Calculated properties

r2SCAN+rVV10 run on (-111) facet of monoclinic HfO2 hydroxylated to 2.3 terminal and 2.3 bridging OH sites per nm², band of the umbrella of CH3 bonded to Si (3 modes per cell) at the reacting site after the step O-H* + SiMe3Cl → O-SiMe3* + HCl, A_cell = 1.3 nm² (remark: not checked against measurements; the product may have lower forms) finished: infrared intensity (per cell, field normal to the surface) = 22 km/mol
r2SCAN run on amorphous InGaZnO4 with a low mass density of 4.75 g cm⁻³, H atom (neighbours In at 1.85 Å (which has 4 O); nearest O at 2.55 and 2.62 Å) with the most spin in its sphere at interstitial H (charge 0; as H on metal; nearest metals In at 1.8 Å, Ga at 3.0 Å, Ga at 3.6 Å, Zn at 3.6 Å and Zn at 4.3 Å) (remark: a learned potential made the glass; the structure isn't a minimum in HSE06; this form is never the stable one in HSE06) finished: isotropic ¹H hyperfine coupling = 868 MHz, principal ¹H hyperfine value (smallest in size) = 867 MHz, principal ¹H hyperfine value (middle in size) = 868 MHz, principal ¹H hyperfine value (largest in size) = 869 MHz